Simulation summary

Q: What does RPBE ΔSCF on r2SCAN+rVV10 geometries give for a C atom (in C7H9Ru; bonded to 3 H and C) of the adsorbed product of the step Ru(EtCp)2 → Ru(EtCp)* + EtCp* on Ir(111) surface with a 1/4 ML (2×2) oxygen overlayer in fcc hollow sites (θ = 0.98 nm⁻²) (remark: not checked against measurements; the product may have lower forms)?
A: The core-level C 1s binding-energy shift (relative to C bonded to 3 H and C in gaseous Ru(EtCp)2, after adding the adsorbate-free surface's work function) is 0.00 eV.

Q: What does DD-r2SCAN give for a vacant tin site in rutile tin dioxide (No. 136) (μ_tot(q = -2) = 2 μB, μ_tot(q = -3) = 1 μB) (remark: one charge is never the lowest (negative U); such values missed their lab check)?
A: The E_rel (q = -2, from the q = -3 geometry) is 1.29 eV, the SHR in charge state -2, from the geometry of charge state -3 is 37, the energy of the effective phonon mode at charge -2, 1D configuration coordinate for the -2/-3 transition is 30 meV, the E_rel (q = -3, from the q = -2 geometry) is 1.41 eV, the SHR in charge state -3, from the geometry of charge state -2 is 37 and the energy of the effective phonon mode at charge -3, 1D configuration coordinate for the -2/-3 transition is 34 meV.

Q: What does HSE06 on r2SCAN geometries give for an In atom (bonded to 5 O at 2.07 to 2.30 Å) (the 2nd highest in coupling of 3 such) in amorphous phase of In-Ga-Zn-O with 3:2:1 cation stoichiometry (sample 3, generated by quenching, no defect introduced) (remark: such values missed their lab check, which had only other elements; a learned potential made the glass)?
A: The C_Q (e²qQ/h) of ¹¹⁵In is -174 MHz.

Task: estimate the r2SCAN+rVV10//rev-vdW-DF2 result for the reaction Sc(acac)3(g) + SiH3CH3(g) → ScSi(s) + 9/4 CH3C(O)CHCCH2(g) + 15/4 CO(g) + 19/4 H2(g) + CH4(g) (acac: acetylacetonate) (remark: this method missed its lab check, putting depositions too far uphill).
Answer: reaction energy from total electronic energies 15.68 eV, ΔG at 200 °C with each gas at 1 bar 7.57 eV, ΔG at 300 °C with each gas at 1 bar 6.13 eV and ΔG at 400 °C with each gas at 1 bar 4.70 eV

Q: What does DD-PBE0 on HSE06 geometries give for a defect pair of beryllium at the gallium position and a vacant gallium site in beta-gallium oxide (charge -1, spin 1/2, on the Ga site with 4 O at a mean 1.84 Å and the Ga site with 6 O at a mean 2.00 Å, about C1 symmetry, nucleus: Ga with 4 O at 1.81 to 1.85 Å, 4.07 Å from the atom with the most spin) (remark: this charge is never the stable one; the ground state is unsure)?
A: The nuclear quadrupole coupling constant (NQCC) of gallium-69 is -20.4 MHz and the integrated spin magnetization in the atom's Voronoi volume is 0.001 electrons.

Task: estimate the HISS result for nitrogen at the oxygen position in anatase (titanium dioxide) (μ_tot(q = +5) = 0 μB, μ_tot(q = +4) = 1 μB) (remark: it has rearranged away from the named sites; one charge is never the lowest (negative U); an unsure charge correction; such values missed their lab check).
Answer: E_rel (q = +5, from the q = +4 geometry) 1.71 eV, SHR in charge state +5, from the geometry of charge state +4 40, energy of the effective phonon mode at charge +5, 1D configuration coordinate for the +5/+4 transition 39 meV, E_rel (q = +4, from the q = +5 geometry) 1.68 eV, SHR in charge state +4, from the geometry of charge state +5 37 and energy of the effective phonon mode at charge +4, 1D configuration coordinate for the +5/+4 transition 42 meV

Q: What does LAK on r2SCAN geometries give for a Zn atom (bonded to 4 O; 3.66 Å from the defect) at an O vacancy holding one H (charge -1; as H on metal; the missing O was bonded to 1 Ga and 3 Zn; nearest metals Zn at 1.5 Å, Ga at 1.7 Å, Zn at 2.0 Å, Zn at 2.3 Å and Ga at 3.4 Å) in amorphous phase of In-Ga-Zn-O with 1:3:6 cation stoichiometry (remark: such values missed their lab check; a learned potential made the glass; metals trap two of the electrons, and in HSE06 such forms are almost never as stable as charge +1; the sign means little, as η is near 1)?
A: The ⁶⁷Zn quadrupole coupling constant (C_Q) is 21.3 MHz.

Task: estimate the HSE06 on r2SCAN geometries result for an O atom (bonded to 2 In and 2 Ga; 2.61 Å from the defect) at an O vacancy holding one H (charge -1; as H on metal; the missing O was bonded to 4 Ga; nearest metals Ga at 1.4 Å, Ga at 1.8 Å, Ga at 2.3 Å, Ga at 2.5 Å and Ga at 3.3 Å) in amorphous In-Ga oxide (In:Ga = 1:5) (remark: such values missed their lab check; a learned potential made the glass; it may ionize in a larger cell; metals trap two of the electrons, and in HSE06 such forms are almost never as stable as charge +1).
Answer: nuclear quadrupole coupling constant C_Q of ¹⁷O 2.90 MHz

Q: What does DD-PBE0 on HSE06 geometries give for a defect pair of calcium at the aluminum position and zirconium at the aluminum position in wurtzite aluminum nitride (No. 186) (charge -1, spin 1/2, about Cs symmetry, nucleus: N with 4 Al at 1.92 to 1.95 Å and 1 Zr at 2.73 Å, 2.73 Å from the atom with the most spin) (remark: rough, as it's sensitive to the k-mesh)?
A: The isotropic hyperfine parameter A_iso of ¹⁴N is 3.05 MHz and the axial part b of the ¹⁴N hyperfine interaction (A∥ = a_iso + 2b) is 0.76 MHz.

Task: estimate the HSE06-D3(BJ)//r2SCAN+rVV10 result for the etch step (*N)SiF3 + H2O(g) → *NH + SiF3(OH)(g) (H2O breaking the last Si-N back bond; once the site has reacted with 2 HF) on amorphous Si3N4 substrate covered with NH2 at 4.3 per nm² and NH at 4.3 per nm² (at the Si atom initially coordinated to three F at 1.58, 1.58 and 1.58 Å and one N at 1.67 Å, breaking the 1.67 Å bond, 1.16 nm² supercell) (remark: not checked against measurements; its edge-sharing tetrahedra may be unusually reactive; one patch of a glass that a learned potential made; one site of one small amorphous model; the surface is metastable, as it has a lower form).
Answer: energy of the separated products relative to the separated reactants 0.34 eV, reaction energy before product desorption (relative to isolated reactants) -0.68 eV and E_des of the gaseous product 1.03 eV

Q: What does binary-encounter-Bethe (BEB) theory on G0W0 levels//ωB97X-D3(BJ) give for gaseous Co(NMe2) (name: (dimethylamido)cobalt) (remark: not checked against measurements; a ground state's spin is unsure; spin-contaminated)?
A: The 50 eV total electron ionisation (EI) cross-section is 13.0 Å², the 70 eV total electron ionisation (EI) cross-section is 13.8 Å², the 100 eV total electron ionisation (EI) cross-section is 13.7 Å², the 200 eV total electron ionisation (EI) cross-section is 11.4 Å², the 500 eV total electron ionisation (EI) cross-section is 7.14 Å² and the 1000 eV total electron ionisation (EI) cross-section is 4.47 Å².

Task: estimate the GGA-PBEsol result for the band of the antisymmetric Si-C stretch of CH3 bonded to Si (mixed with the rock of CH3 bonded to Si; skeletal bend at Si bonded to two C, N and O; one mode per cell) at the reacting site before the step O-H* + O-SiMe2(NMe2)* → (O)2SiMe2* + HNMe2 (earlier: SiMe2(NMe2)2 binds at O-H and loses NMe2 as HNMe2) on a-InGaZnO4 (6.9 OH/nm²) (cell covering 1.2 square nanometres) (remark: not checked against measurements; one small patch, and a learned potential made the glass; rough, from few k-points).
Answer: total in-plane IR intensity per cell (both components added) 43 km/mol

Q: What does scalar-relativistic Hartree-Fock give for a pair of neutral Os and Hg atoms in vacuum (lowest state identified, spin-unrestricted SCF) (remark: unlike r2SCAN's)?
A: The N↑ − N↓ at 0.7 Å separation is 2, the N↑ − N↓ at 1.4 Å separation is 4 and the N↑ − N↓ at 1.8 Å separation is 4.

Task: estimate the r2SCAN+rVV10 on rev-vdW-DF2 geometries result for an ordered monolayer of the carboxylic acid C13H10O2 (R-COOH → RCOO* + ½ H2, R = biphenyl-4-yl) on clean platinum (111) surface (remark: not checked against measurements; a small difference, which magnifies errors).
Answer: grafting energy per additional molecule between grafting densities of 3.75 and 4.28 nm⁻² (negative = favourable) -1.8 eV and grafting energy per additional molecule between grafting densities of 4.28 and 5.00 nm⁻² (negative = favourable) -1.4 eV

Task: estimate the binary-encounter-Bethe (BEB) theory on Hartree-Fock orbitals with an ωB97M-V threshold result for gaseous MnCp(C2H4)(CO)2 (name: dicarbonyl(cyclopentadienyl)(ethylene)manganese) (remark: not checked against measurements).
Answer: maximum total electron ionization cross section σ_max 23.9 Å² and electron ionization (EI) cross-section peak energy 85 eV

Q: What does r2SCAN on r2SCAN+rVV10 geometries give for a C atom (in C12H33HfN4, which has no bond to the surface; bonded to 3 H and N; C-N 1.45 Å; one of 3 alike) of reacted Hf(NEtMe)4 (turned into C12H33HfN4 (with H from the slab, with no bond to the surface)) on Ru(0001) surface with a monolayer of hydrogen adsorbed at fcc hollow sites (θ = 0.63 nm⁻²) (remark: other products may be lower)?
A: The Bader atomic charge q(C) in the electronic ground state is 0.40 e and the spread of initial-state C 1s binding-energy shifts over like sites (maximum minus minimum) is 0.30 eV.